Cu6Ag4ZnCd [Amm2, No. 38] | rMS-RPBEl | calculated E_gap 0.00 eV
Ni5Zn2As [I4/mmm, No. 139] | PBEsol | mean atomic volume 11.3 Å³/atom
A15 V3Pt, substitutional niobium on the vanadium site, 1 of 24 replaced | PET-OMAD-S (machine-learned potential) | substitution energy 0.31 eV
Ca3Pd [Pnma], (010) surface, 9.6 Å film | PBEsol | electronic DOS in a window of about ±0.2 eV centered on the Fermi energy 0.678 states/eV per atom